Simulation summary

Pd5V2 (100) [C2/c], 12.1 Å film by HISS → calculated band gap 0.00 eV
CrLiSe2 (10-10) [P-3m1], 9.5 Å film by hybrid DFT (HSE06) → calculated band gap 1.03 eV
ZrCo2P2 [I4/mmm], (100) surface, 7.3 Å film by hybrid DFT (HSE06) → calculated band gap 0.00 eV
Rb2PdH2 [I4/mmm], (001) surface, 19.0 Å film by AM05 → calculated band gap 1.14 eV
Fe3W2Si (10-10) [P6_3/mmc], 8.1 Å film by hybrid DFT (HSE06) → calculated band gap 0.00 eV
PtNi3Fe3 [I4mm] by PBEsol+DMFT → calculated band gap 0.00 eV
AlGa2Sr (110) [Pnma], 9.1 Å film by HISS → calculated band gap 0.00 eV
La2Mg2Sb2N (001) [I4/mmm], 8.0 Å film by r²SCAN+SOC → calculated band gap 0.00 eV
Ca2Pd6Ga [C2/m] by r²SCAN+rVV10 → calculated band gap 0.00 eV
LaCrF6 [Fm-3m], (001) surface, 12.6 Å film by DFT (PBEsol) → calculated band gap 1.38 eV
SnPb3Se2Te2 (010) [Cm], 11.0 Å film by HISS → calculated band gap 1.00 eV
AgPdCa4 [P4/mcc] by hybrid DFT (HSE06) → calculated band gap 0.00 eV
Rb2KRhCl6 [P-3m1] by hybrid DFT (HSE06) → calculated band gap 3.64 eV
Rb2AgCl7 [C2/m], (100) surface, 10.0 Å film by hybrid DFT (HSE06) → calculated band gap 1.81 eV
Zn2AgSc [F-43m] by hybrid DFT (HSE06) → calculated band gap 0.00 eV
SrTe2 (100) [I4/mcm], 3.5 Å film by hybrid DFT (HSE06) → calculated band gap 1.58 eV
GaYO3 [R-3c] by hybrid DFT (HSE06) → calculated band gap 5.93 eV
CsK4H5 [C2/m], (100) surface, 11.7 Å film by hybrid DFT (HSE06) → calculated band gap 3.43 eV
Zn2IrY3Mg3 (10-10) [P-62m], 18.5 Å film by hybrid DFT (HSE06) → calculated band gap 0.00 eV
NbNi [P4/mmm], (110) surface, 7.6 Å film by HISS+SOC → calculated band gap 0.00 eV
Hf6PdSb [Pm-3] by DFT (PBEsol) → calculated band gap 0.00 eV
Zn3RuHf4 [P4/mmm] by SG4 → calculated band gap 0.00 eV
AuCs3Ge4 [Pmmn] by r²SCAN+D3(BJ) → calculated band gap 1.12 eV
TaSc4P3N2 [Imm2] by vdW-DF2 → calculated band gap 0.00 eV